DFT results

Compound & System & Functional & Remark & Result \\
\hline
Cl-covered Si(001)-2×1 & reaction Si2H6(g) + Cl* → SiH3* + SiH3Cl(g) (exchange with a surface group; the two bonds swap partners) at a surface Ge atom next to Si, 2.36 nm² cell & HSE06-D3(BJ)//r²SCAN+rVV10 & not checked against measurements & E$_{ads}$ before reaction (negative = bound) -0.31 eV; reaction energy ΔE, separated reactants → separated products -0.73 eV; ΔE$_{rxn}$ from the separated reactants to the adsorbed products, prior to desorption -0.67 eV \\
H-terminated Si(111) & reaction SiHCl(g) + H* → SiH2Cl* (insertion in a surface bond) at a surface Si atom, A$_{cell}$ = 1.15 nm² & HSE06-D3(BJ)//r²SCAN+rVV10 with a ωB97M-V cluster correction & not checked against measurements & adsorption energy E$_{ads}$ of the reactant (negative = exothermic) -0.54 eV; reaction energy ΔE (separated reactants → product) -2.34 eV \\
amorphous SiO$_2$ surface with 4.1 OH nm⁻² & etch step (*O)3Si(OH) + HCl(g) → (*O)3SiCl + H2O(g) (HCl replacing OH), starting geometry around one Si atom: Si-O bonds of 1.59, 1.61, 1.64 and 1.65 Å, in a cell of 1.45 nm² & rev-vdW-DF2//r²SCAN+rVV10 & not checked against measurements; one patch of a glass that a learned potential made; one site of one small amorphous model; the surface is metastable, as it has a lower form & E$_{ads}$ before reaction (negative = bound) -0.47 eV; overall reaction energy, separated reactants to separated products 0.51 eV; ΔE (separated reactants → separated products, best site) 0.48 eV; ΔE$_{rxn}$ (separated reactants → adsorbed products, before desorption) 0.31 eV; product desorption energy 0.20 eV \\